The reaction Mo(CO)6 → Mo(CO)5* + CO on hydroxylated monoclinic HfO2(-111) surface with 2.3 terminal and 2.3 bridging OH groups per nm² (1.31 nm² cell, gas at 10 Pa) was studied in transition-state theory on ωB97M-V//r2SCAN+rVV10 (remark: not checked against measurements; with estimated vibrations), where its Arrhenius activation energy of the gaseous product's desorption step, 250 °C equals 0.55 eV and its log10 k_des (k_des in s⁻¹) for the gaseous product at 250 °C equals 10.5.
The reaction O-H* + Ru(acac)2(CO)2 → O-Ru(acac)(CO)2* + Hacac (Ru(acac)2(CO)2 = bis(acetylacetonato)dicarbonylruthenium) at a full inhibitor layer of acetic acid (bound by AcOH + OH* → C2H3O2* + H2O; 0.7 per nm²) on methylated amorphous SiO2 (a model of SiOCH), with 2.8 Si-CH3 and 1.4 OH per nm² (1.45 nm² cell, gas at 10 Pa) was studied in transition-state theory on r2SCAN+rVV10 (remark: not checked against measurements; one patch of a glass that a learned potential made; the slab may have a lower form; with estimated vibrations), where its Arrhenius activation energy of the gaseous product's desorption step, 250 °C equals 0.85 eV, its log10 of the pre-exponential factor for product desorption in s⁻¹ at 250 °C equals 18.8 and its log10 k_des (k_des in s⁻¹) for the gaseous product at 250 °C equals 10.7.